First-principles data

## SiO2 with an underlying Si3N4 layer, Si atom (bonded to 2 O at 1.65 to 1.66 Å and 2 N at 1.70 to 1.71 Å; 1.6 Å from the defect's centre; 1.3 Å into the amorphous Si3N4 from the interface) at an O vacancy (charge +2; 0.2 Å into the amorphous SiO2 from the interface) in a stack
PBEsol ΔSCF on HSE06 geometries results
remark: atoms' shifts narrowly missed their lab check; one small model of the interface; the defect has rebonded away from its first site; the frozen core made Si's shifts 12% too large in test molecules
total minus initial-state Si 2p BE shift, both measured from the mean line inside the amorphous Si3N4 with the defect absent: 0.31 eV

## SiO2 on the {0001} faces of 4H-SiC, Si atom (bonded to 4 O at 1.56 to 1.81 Å; 3.0 Å from the defect's centre; 4.8 Å into the amorphous SiO2 from the interface at the C face (000-1) of 4H-SiC) at an O vacancy (charge +2; 2.5 Å into the amorphous SiO2 from the interface at the C face (000-1) of 4H-SiC) in a stack
PBEsol ΔSCF on HSE06 geometries results
remark: atoms' shifts narrowly missed their lab check; one small model of the interface; atoms move off their sites; a final state kept from drawing electrons into an empty level; the frozen core made Si's shifts 12% too large in test molecules; includes this model's interface dipole
total minus initial-state Si 2p core-level shift, both referenced to the mean line inside defect-free 4H-SiC: 1.47 eV